monoclinic CdCa₃O₄ (P2/c); r2SCAN; total magnetic moment per atom 0.0 μ_B/atom
monoclinic TaCaSiO₄N (C2/c); r2SCAN; total magnetic moment per atom 0.0 μ_B/atom
MgBeGe2As4 (I-4); HSE06; total magnetic moment per atom 0.0 μ_B/atom
tetragonal SnTiMg₂As₄ (I-42m); HSE06+D3; total magnetic moment per atom 0.0 μ_B/atom
orthorhombic V₂Th₂O₉ (Cmce); r²SCAN+U; total magnetic moment per atom 0.0 μ_B/atom
MoSi62As (R3m); r2SCAN (remark: the magnetic order is undecided); total magnetic moment per atom 0.0 μ_B/atom
monoclinic Gd₄La₂O₉ (C2/m); HSE06 (remark: the magnetic order is undecided); total magnetic moment per atom 0.0 μ_B/atom
monoclinic Nb₁₆CsSi₄Te₁₆ (C2/m); r²SCAN+rVV10; total magnetic moment per atom 0.0 μ_B/atom
hexagonal Nb₂HfC₃ (P6₃/mmc); r2SCAN; total magnetic moment per atom 0.0 μ_B/atom
LuO (Fm-3m); r2SCAN; total magnetic moment per atom 0.0 μ_B/atom
hexagonal Ti₅Si₃C (P6₃/mcm); r2SCAN; total magnetic moment per atom 0.0 μ_B/atom
pyrostilpnite (Ag₃SbS₃); r2SCAN; total magnetic moment per atom 0.0 μ_B/atom
monoclinic Cu₄₉TcGe₆ (Pm); r2SCAN; total magnetic moment per atom 0.0 μ_B/atom
cubic HgS (I4₁32); r²SCAN+rVV10; total magnetic moment per atom 0.0 μ_B/atom
Sr8Zr6TaMoO24 (P-1); r2SCAN (remark: the magnetic order is undecided); total magnetic moment per atom 0.1 μ_B/atom
hexagonal SnCuY₃S₇ (P6₃); r2SCAN; total magnetic moment per atom 0.0 μ_B/atom
orthorhombic Ir₂Ta (Cmmm); r2SCAN; total magnetic moment per atom 0.0 μ_B/atom
triclinic Sn₃Mg₅SrN₈ (P1); r2SCAN; total magnetic moment per atom 0.0 μ_B/atom
hexagonal TaRbO₃ (P6₃/mmc); r2SCAN; total magnetic moment per atom 0.0 μ_B/atom
rhombohedral Ni₉ThY₂ (R-3m); r2SCAN (remark: the magnetic order is undecided); total magnetic moment per atom 0.1 μ_B/atom
Li2NdCuOSe2 (P4/nmm); r²SCAN+rVV10 (remark: 4f moments left out); total magnetic moment per atom 0.0 μ_B/atom
Ta4Pt2C3 (P-3m1); r2SCAN; total magnetic moment per atom 0.0 μ_B/atom
hexagonal Ta₄CN₃ (P6₃/mmc); r2SCAN; total magnetic moment per atom 0.0 μ_B/atom
Cs2Mg2SiSe (Pmma); r²SCAN+rVV10; total magnetic moment per atom 0.0 μ_B/atom
rhombohedral AlSiTe (R-3m); r²SCAN+rVV10; total magnetic moment per atom 0.0 μ_B/atom
monoclinic LiSbSeS (Cc); r²SCAN+rVV10; total magnetic moment per atom 0.0 μ_B/atom
triclinic Sn₂₀Zn₁₉CdN₄₀ (P1); HSE06; total magnetic moment per atom 0.0 μ_B/atom
monoclinic Zr₅ZnCe₂N₁₀ (Cm); r2SCAN; total magnetic moment per atom 0.0 μ_B/atom
rhombohedral GeSbS₃ (R-3); r²SCAN+rVV10; total magnetic moment per atom 0.0 μ_B/atom
Li3Co2Fe3O8 (Im-3m); r²SCAN+U; total magnetic moment per atom 0.0 μ_B/atom
orthorhombic Co₁₂Nd₁₂CsSi₁₂ (Cmmm); r²SCAN+rVV10 (remark: 4f moments left out; the magnetic order is undecided); total magnetic moment per atom 0.0 μ_B/atom
triclinic Ir₄Cu₄BiBa₇O₂₄ (P1); r²SCAN+U (remark: the magnetic order is undecided); total magnetic moment per atom 0.0 μ_B/atom